cubic indium(III) oxide, strontium-for-indium substitution, 1 × 10²⁰ cm⁻³ defects in the -1 charge state on S6 indium sites, excluding phonon scattering by free carriers by HSE06 (partly with r2SCAN force constants) + T-matrix and Boltzmann transport (remark: the same calculation in r2SCAN missed its lab check on dopants that give free carriers; the defect's scattering is probably a little low) → mean defect scattering rate of 0.5 THz phonons 0.010 ns⁻¹, mean defect scattering rate of 1 THz phonons 0.14 ns⁻¹, mean defect scattering rate of 1.5 THz phonons 1.0 ns⁻¹, mean defect scattering rate of 2 THz phonons 43 ns⁻¹, mean defect scattering rate of 3 THz phonons 33 ns⁻¹, mean defect scattering rate of 4 THz phonons 17 ns⁻¹